First-principles data

compound; case; theory; remark; infrared intensity (per cell, field normal to the surface) [km/mol]
α-cristobalite SiO₂(101) with a single-silanol density of 4.9 nm⁻²; band of the antisymmetric Si-O stretch of O bonded to two Si (one mode per cell) at the reacting site after the step O-H* + Si(nPr)(OMe)3 → O-Si(OMe)3* + C3H8, 1.6 nm² cell; rev-vdW-DF2; "not checked against measurements; the product may have lower forms"; 220